DFT-r2SCAN gives the Cd7MgO8(21-30) surface (space group No. 156) a surface energy per unit area of 1.0 J/m2.

r2SCAN, for one domain at 0 K gives Mg3MnTe4 (space group No. 115) an abs(d33) of 0.0 pC/N.

r2SCAN+rVV10 predicts that CoGe2Zr (space group No. 63) has an a-axis plasma energy ħω_p of 4.95 eV, an ωp,b of 2.61 eV, an unscreened plasma frequency along c of 4.04 eV and a maximum directional plasma frequency ωp,max of 4.95 eV.

DFT-r2SCAN predicts that the HfO8Ti3(0 1 0) surface (space group No. 2) has a surface energy per unit area of 0.9 J/m2.

strained cells' levels (r2SCAN, without spin-orbit coupling) gives Li2S3Sn (space group No. 15) a hole deformation potential of 1.5 eV.

the Bethe-Salpeter equation for an X-ray absorption spectrum (on r2SCAN's bands) predicts that Ba2F2Te (space group No. 139) has a BSE absorption cross-section at the first F K-edge peak of 1.26 Mb.

Boltzmann equation in r2SCAN+rVV10 gives BiGa2Sb (space group No. 122) (remark: without scattering by electrons) a ratio of maximum to minimum directional lattice thermal conductivity at 300 K from the Boltzmann transport equation with the r2SCAN functional of 1.16, a lowest directional κL at 300 K (r2SCAN, phonon BTE) of 12.31 W/m-K and an average lattice thermal conductivity at 300 K (r2SCAN+rVV10) of 13.64 W/m-K.

DFT-r2SCAN gives Al7Bi4CrO18 (space group No. 3) a rigidity modulus of 75 GPa and an elastic modulus of 187 GPa.

DFT-r2SCAN predicts that Co6Zn5In (space group P2/m) (remark: the magnetic order is undecided) has a maximum local magnetic moment of 1.59 μB, a saturation magnetic polarisation Js of 0.67 T and an absolute spin polarisation at the Fermi level of 5 %.

anisotropic Eliashberg theory in r2SCAN gives C2Nb2V (space group No. 12) a Tc (anisotropic Eliashberg, r2SCAN) of 0.3 K.

r2SCAN+rVV10 gives Mn3Pd7 (space group No. 12) a magnetic moment per atom of 0.0 μB/atom.

r2SCAN+rVV10 gives NaLaNb4O12 (space group I4/mmm) a volume of 13 Å3/atom.

DFT-r2SCAN gives S7Zr5 (space group No. 2) a formation enthalpy of -1.8 eV/atom.

r2SCAN+rVV10 predicts that silicon monosulfide (space group No. 36) has a volume of 22 Å3/atom.

DFT-r2SCAN predicts that Ga4LaNd3O12 (space group No. 6) (remark: 4f moments left out) has a magnetic moment per atom of 0.0 μB/atom.

r2SCAN+rVV10 predicts that CHf4N (space group No. 65) has a magnetic moment per atom of 0.0 μB/atom.